Computed values

r2SCAN+rVV10//rev-vdW-DF2 gives MoO<sub>2</sub>I<sub>2</sub>* → MoO<sub>2</sub>I* + I* on Mo(110) precovered with 10.7 NH/nm² (1.12 nm² cell) (remark: the same calculation in rev-vdW-DF2 missed its lab check on clean surfaces' barriers; the layer rearranges into a higher form than its reference, and a lower one may exist) an intrinsic activation energy of the surface step, from the adsorbed reactant of 1.22 eV, an apparent activation energy relative to the gas-phase reactant of -2.29 eV and a change in transition-state energy from the clean surface, with both energies relative to the gas of 4.33 eV.

r2SCAN+rVV10//rev-vdW-DF2 gives the reaction CH3OH* → CH3O* + H* on Ir(211) precovered with 1.8 CH2CHCH2 per nm² (1.09 nm² cell) (remark: the same calculation in rev-vdW-DF2 missed its lab check on clean surfaces' barriers) an intrinsic activation energy of the surface step, from the adsorbed reactant of 0.49 eV, a reverse reaction barrier with respect to separately adsorbed products of 1.36 eV and a change in transition-state energy from the clean surface, with both energies relative to the gas of 0.09 eV.

optB88-vdW//rev-vdW-DF2 gives the reaction CoH(PF<sub>3</sub>)<sub>4</sub>* → CoH(PF<sub>3</sub>)<sub>3</sub>* + PF<sub>3</sub>* on Co/Si-terminated CoSi(100) precovered with 3.8 I per nm² (1.56 nm² cell) (remark: the same calculation in rev-vdW-DF2 missed its lab check on clean surfaces' barriers; the search may have missed a lower arrangement of the layer) an intrinsic activation energy of the surface step, from the adsorbed reactant of 1.27 eV and an apparent activation energy relative to the gas-phase reactant of 0.27 eV.

r2SCAN+rVV10//rev-vdW-DF2 gives the decomposition of HCOOH* to CHOH* + O* over Rh(111) in the presence of coadsorbed cyclopentadienyl (Cp) at 1.3 nm⁻² (1.57 nm² cell) (remark: the same calculation in rev-vdW-DF2 missed its lab check on clean surfaces' barriers; the slab's lower magnetic state isn't used) an intrinsic activation energy of the surface step, from the adsorbed reactant of 0.94 eV and a reverse reaction barrier with respect to separately adsorbed products of 0.87 eV.

rev-vdW-DF2 gives the reaction Si<sub>3</sub>H<sub>8</sub>* → SiH<sub>3</sub>SiH<sub>2</sub>SiH<sub>2</sub>* + H* on Si-terminated CoSi<sub>2</sub>(111) precovered with 6.3 CH<sub>2</sub>CHCH<sub>2</sub> per nm² (1.12 nm² cell) (remark: this method missed its lab check on clean surfaces' barriers; the surface itself rearranges; the barrier may be too high, as the path starts above the reactants' lowest state; the layer rearranges into a higher form than its reference, and a lower one may exist; the search may have missed a lower arrangement of the layer; a lower path may have been missed; only an estimate, as no saddle converged) an intrinsic activation energy of the surface step, from the adsorbed reactant of 1.49 eV.

rev-vdW-DF2 gives the reaction Ni(dmap)2* → Ni(dmap)* + dmap* on Al/Ni-terminated NiAl(110) precovered with 1.8 dmap per nm² (1.64 nm² cell, dmap: 1-dimethylamino-2-propoxide) (remark: this method missed its lab check on clean surfaces' barriers; the layer rearranges into a higher form than its reference, and a lower one may exist; the search may have missed a lower arrangement of the layer; DFT didn't follow the whole path) an intrinsic activation energy of the surface step, from the adsorbed reactant of 1.00 eV.

RPBE//rev-vdW-DF2 gives the reaction Cu(acac)2* → Cu(CH3C(O)CHC(CH2)O)(acac)* + H* on Al/Cu-terminated θ-CuAl2(101) (acac: acetylacetonate) (remark: it probably has a faster way to split) an intrinsic activation energy of the surface step, from the adsorbed reactant of 1.01 eV and an apparent activation energy relative to the gas-phase reactant of -1.14 eV.

RPBE//rev-vdW-DF2 predicts that the reaction HfH(cyclo[CCHCHCHCH])(NH)* → Hf(cyclo[CCHCHCHCH])(NH)* + H* on Hf/N-terminated HfN(100) has an intrinsic activation energy of the surface step, from the adsorbed reactant of 1.24 eV.